Computed values

We ran rev-vdW-DF2 on cleavage of fluorine from surface-bound AlF2, with AlF and F both staying adsorbed, on Al3Ti(110) terminated by aluminum (remark: this method puts whole depositions too far uphill) and found that its reaction energy (each species adsorbed separately) is 0.54 eV.

We ran r²SCAN+rVV10//rev-vdW-DF2 on the dissociation of Al(N(CH3)2)2Cl* into Al(N(CH3)2)2* and Cl* on Al/Ni-terminated NiAl(110) (remark: this method puts whole depositions too far uphill) and found that its reaction energy (each species adsorbed separately) is 0.65 eV.

We ran HSE06-D3(BJ)//r²SCAN+rVV10 on the reaction O-H* + Ti(NMe2)4 → O-Ti(NMe2)3* + HNMe2 (Ti(NMe2)4 = tetrakis(dimethylamido)titanium) on amorphous HfO2 surface with an OH density of 6.7 nm⁻² (1.19 nm² of surface per supercell) (remark: not checked against measurements; one patch of a glass that a learned potential made; other bonds change too) and found that its reaction energy (from the separated reactants to the adsorbed products) is -2.58 eV, its reaction energy (from the separated reactants to the separated products) is -1.83 eV and its desorption energy of the gaseous product is 0.75 eV.

We ran optB88-vdW//rev-vdW-DF2 on the reaction O2* → 2 O* on Ir(111) precovered with 2.9 PF3 per nm² (1.03 nm² cell) (remark: not checked against measurements) and found that its reaction energy (each species adsorbed separately) is -2.24 eV.

When the reaction SiH3I* → SiH2I* + H* on Si-terminated ZrSi2(021) (axes c < a < b) is calculated with rev-vdW-DF2 (remark: not checked against measurements), the reaction energy (each species adsorbed separately) is -1.26 eV.

When the reaction N-H* + SiH3(NSi2H6) → N-SiH3* + disilazane on amorphous Si3N4 with surface densities of 4.3 NH2 and 4.3 NH per nm² (1.16 nm² of surface per supercell) is calculated with r²SCAN+rVV10 (remark: not checked against measurements; its edge-sharing tetrahedra may be unusually reactive; one patch of a glass that a learned potential made; the slab has a lower form), the reaction energy (from the separated reactants to the adsorbed products) is -0.71 eV, the reaction energy (from the separated reactants to the separated products) is -0.24 eV and the desorption energy of the gaseous product is 0.47 eV.

We ran RPBE//r²SCAN+rVV10 on the reaction Ru(tmm)(CO)3 → Ru(tmm)(CO)2* + CO* (Ru(tmm)(CO)3 = tricarbonyl(trimethylenemethane)ruthenium) on Ru(0001) with O adatoms occupying 25% of the hcp hollow sites in a (2×2) array (1.01 nm² of surface per supercell) (remark: not checked against measurements) and found that its reaction energy (from the separated reactants to the adsorbed products) is -0.35 eV.

We ran rev-vdW-DF2 on the reaction SiFI* → SiI* + F* on Si-terminated C49-TiSi2(021) (axes a < c < b) (remark: not checked against measurements) and found that its reaction energy (each species adsorbed separately) is -0.24 eV.